When holmium palladium oxide (Ho2PdO4) (Cmce) is calculated with HSE06 (remark: 4f levels left out), the calculated electronic band gap is 2.0 eV.